DFT results

TlGaO2 (Ima2) | MACE-MPA-0 (machine-learned potential) | Hill shear modulus: 18.62 GPa | Hill-averaged Young's modulus: 50.87 GPa | Poisson's ratio (Voigt–Reuss–Hill average): 0.366 | aggregate compressional wave velocity VP: 3.393 km s⁻¹ | speed of sound (shear waves, polycrystal): 1.560 km s⁻¹ | Debye temperature ΘD from the average sound velocity: 205.1 K
Cd2Zn4Se3Te3 (P3m1, #156) | DFT-PBEsol | Hill shear modulus: 20.22 GPa | Hill-averaged Young's modulus: 53.69 GPa | elastic modulus C11: 81.44 GPa | elastic modulus C12: 37.25 GPa | elastic modulus C13: 34.06 GPa | elastic modulus C33: 93.90 GPa
Sr4Ru2CoNiSi4 (Aem2, #39) | MACE-MPA-0 (machine-learned potential) | Hill shear modulus: 23.18 GPa | Hill-averaged Young's modulus: 56.25 GPa | maximum phonon frequency at Γ (simulation cell): 324.2 1/cm | energy relative to the ordered I-42m structure: 3.318 meV per atom | Poisson's ratio (Voigt–Reuss–Hill average): 0.214 | aggregate compressional wave velocity VP: 3.742 km s⁻¹
xenon (P6_3/mmc, #194), pressurized to 1.5 GPa | PET-OMat-S+D3(BJ) (machine-learned potential) | Hill shear modulus: 3.48 GPa | Hill-averaged Young's modulus: 9.34 GPa | elastic modulus C11: 14.81 GPa | elastic modulus C12: 8.50 GPa | elastic modulus C13: 6.52 GPa | elastic modulus C33: 16.82 GPa
MgPd2Ag (P4/mmm, #123) | MACE-MPA-0 (machine-learned potential) | Hill shear modulus: 41.64 GPa | Hill-averaged Young's modulus: 110.6 GPa | elastic modulus C11: 154.0 GPa | elastic modulus C12: 70.37 GPa | elastic modulus C13: 98.57 GPa | elastic modulus C33: 125.0 GPa
SrInAlSe4 (P4/nbm) | MACE-MPA-0 (machine-learned potential) | Hill shear modulus: 15.67 GPa | Hill-averaged Young's modulus: 39.62 GPa | elastic modulus C11: 41.96 GPa | elastic modulus C12: 21.39 GPa | elastic modulus C13: 12.92 GPa | elastic modulus C33: 77.86 GPa
cobalt metagermanate (R32, #155) | SevenNet-l3i5 (machine-learned potential) | Hill shear modulus: 59.62 GPa | Hill-averaged Young's modulus: 161.6 GPa | elastic modulus C11: 281.7 GPa | elastic modulus C12: 174.4 GPa | elastic modulus C13: 119.9 GPa | elastic modulus C33: 289.4 GPa
Mg3AsCl3 (Pm, #6) | PET-OMAD-S (machine-learned potential) | Hill shear modulus: 7.21 GPa | Hill-averaged Young's modulus: 19.02 GPa | Poisson's ratio (Voigt–Reuss–Hill average): 0.319 | aggregate compressional wave velocity VP: 3.572 km s⁻¹ | speed of sound (shear waves, polycrystal): 1.842 km s⁻¹ | Debye temperature ΘD from the average sound velocity: 201.3 K
Sb2STe2 (P2/m, #10) | rev-vdW-DF2 | Hill shear modulus: 20.34 GPa | Hill-averaged Young's modulus: 50.79 GPa | Poisson's ratio (Voigt–Reuss–Hill average): 0.248
In4BiTe3 (I4/mmm, #139) | PET-MAD-S 1.6 (machine-learned potential) | Hill shear modulus: 20.39 GPa | Hill-averaged Young's modulus: 53.39 GPa | elastic modulus C11: 85.79 GPa | elastic modulus C12: 24.75 GPa | elastic modulus C13: 26.77 GPa | elastic modulus C33: 92.60 GPa
BaSrSbBr (R3m, #160), in the BaSrSbI lattice | SevenNet-0 (machine-learned potential) | Hill shear modulus: 5.68 GPa | Hill-averaged Young's modulus: 15.69 GPa | elastic modulus C11: 42.01 GPa | elastic modulus C12: 18.44 GPa | elastic modulus C13: 13.47 GPa | elastic modulus C33: 29.26 GPa
ordered InSn0.5Ge0.5Se2 (P2/m, #10) | PET-OMat-S (machine-learned potential) | Hill shear modulus: 20.42 GPa | Hill-averaged Young's modulus: 53.65 GPa | Poisson's ratio (Voigt–Reuss–Hill average): 0.314 | aggregate compressional wave velocity VP: 3.550 km s⁻¹ | speed of sound (shear waves, polycrystal): 1.850 km s⁻¹ | Debye temperature ΘD from the average sound velocity: 209.0 K
Pb5CdSe3Te3 (P3m1) | MACE-MPA-0 (machine-learned potential) | Hill shear modulus: 13.34 GPa | Hill-averaged Young's modulus: 36.25 GPa | elastic modulus C11: 55.18 GPa | elastic modulus C12: 38.90 GPa | elastic modulus C13: 33.60 GPa | elastic modulus C33: 62.41 GPa
MnCoP (P-62m, #189) | SevenNet-l3i5 (machine-learned potential) | Hill shear modulus: 68.68 GPa | Hill-averaged Young's modulus: 174.9 GPa | elastic modulus C11: 241.6 GPa | elastic modulus C12: 121.3 GPa | elastic modulus C13: 90.65 GPa | elastic modulus C33: 135.9 GPa
B2NP (Pmma) | rev-vdW-DF2 | Hill shear modulus: 62.81 GPa | Hill-averaged Young's modulus: 154.1 GPa | Poisson's ratio (Voigt–Reuss–Hill average): 0.227
Li6AsBi (P-6m2, #187) | DFT-PBEsol | Hill shear modulus: 25.11 GPa | Hill-averaged Young's modulus: 59.16 GPa | elastic modulus C11: 74.45 GPa | elastic modulus C12: 18.62 GPa | elastic modulus C13: 2.30 GPa
Fe4Pt3Ni (I4/mmm, #139) | SevenNet-l3i5 (machine-learned potential) | Hill shear modulus: 38.07 GPa | Hill-averaged Young's modulus: 106.8 GPa | elastic modulus C11: 209.6 GPa | elastic modulus C12: 168.6 GPa | elastic modulus C13: 157.6 GPa | elastic modulus C33: 278.7 GPa
FeIr9Cu2 (P4/mmm, #123) | PET-OMat-S (machine-learned potential) | Hill shear modulus: 109.8 GPa | Hill-averaged Young's modulus: 290.5 GPa | elastic modulus C11: 375.7 GPa | elastic modulus C12: 212.8 GPa | elastic modulus C13: 223.3 GPa | elastic modulus C33: 385.8 GPa
BaIrCu2 (R-3m, #166), in the BaNiCu2 lattice | PET-OMat-S (machine-learned potential) | Hill shear modulus: 23.73 GPa | Hill-averaged Young's modulus: 64.87 GPa | elastic modulus C11: 190.5 GPa | elastic modulus C12: 99.04 GPa | elastic modulus C13: 30.94 GPa | elastic modulus C33: 98.53 GPa
NiCu6 (R-3, #148) | PET-OMat-S (machine-learned potential) | Hill shear modulus: 56.01 GPa | Hill-averaged Young's modulus: 149.7 GPa | elastic modulus C11: 248.1 GPa | elastic modulus C12: 114.8 GPa | elastic modulus C13: 96.12 GPa | elastic modulus C33: 265.1 GPa
Tl2PbGe2Te4 (C2/m, #12) | SevenNet-0 (machine-learned potential) | Hill shear modulus: 5.52 GPa | Hill-averaged Young's modulus: 14.72 GPa | Poisson's ratio (Voigt–Reuss–Hill average): 0.334 | aggregate compressional wave velocity VP: 1.765 km s⁻¹ | speed of sound (shear waves, polycrystal): 0.882 km s⁻¹ | Debye temperature ΘD from the average sound velocity: 91.78 K
ZrMnRhGe (F-43m) | DFT-PBEsol | Hill shear modulus: 81.31 GPa | Hill-averaged Young's modulus: 215.4 GPa | elastic modulus C11: 329.3 GPa | elastic modulus C12: 142.0 GPa | elastic modulus C44: 73.97 GPa
CrCu4 (I4/m) | MACE-MPA-0 (machine-learned potential) | Hill shear modulus: 37.42 GPa | Hill-averaged Young's modulus: 102.0 GPa | elastic modulus C11: 163.7 GPa | elastic modulus C12: 96.82 GPa | elastic modulus C13: 115.8 GPa | elastic modulus C33: 131.3 GPa
V3WSi2C6 (P3m1, #156) | MACE-MPA-0 (machine-learned potential) | Hill shear modulus: 61.29 GPa | Hill-averaged Young's modulus: 165.0 GPa | elastic modulus C11: 278.0 GPa | elastic modulus C12: 120.0 GPa | elastic modulus C13: 134.1 GPa | elastic modulus C33: 277.5 GPa